* baddeleyite-type HfO₂, Tc replacing Hf, charge -2, spin 1/2, about C1 symmetry, nucleus: O with 2 Hf at 1.98 to 2.08 Å and 1 Tc at 2.08 Å, 2.08 Å from the atom with the most spin: PBEsol on HSE06 geometries isotropic ¹⁷O hyperfine coupling a 0.88 MHz, axial ¹⁷O hyperfine coupling b (A∥ = a + 2b) -3.11 MHz, quadrupole coupling eQVzz/h of ¹⁷O -1.90 MHz, net spin on the atom (in its Voronoi cell) 0.028 electrons
* θ-Al2O3 in C2/m, Hf on Al's site next to Si on Al's site, charge -1, spin 1/2, on the Al site with 4 O at a mean 1.77 Å and the Al site with 6 O at a mean 1.93 Å, about Cs symmetry, nucleus: O with 4 Al at 1.81 to 1.99 Å, 4.21 Å from the atom with the most spin, mean of 2 alike: r²SCAN on HSE06 geometries (remark: in a test radical the isotropic part was over 25% off the all-electron value) isotropic ¹⁷O hyperfine coupling a -21.8 MHz, axial ¹⁷O hyperfine coupling b (A∥ = a + 2b) -2.13 MHz
* m-zirconium dioxide, oxygen vacancy neighboring a silicon-on-zirconium substitution (V_O–Si_Zr), charge +1, spin 1/2, on the O site with 3 Zr at a mean 2.09 Å, about C1 symmetry, nucleus: O with 4 Zr at 2.16 to 2.35 Å, 5.96 Å from the atom with the most spin: r²SCAN on HSE06 geometries (remark: this charge is never the stable one; in a test radical the isotropic part was over 25% off the all-electron value) isotropic ¹⁷O hyperfine coupling a -19.2 MHz, axial ¹⁷O hyperfine coupling b (A∥ = a + 2b) -1.33 MHz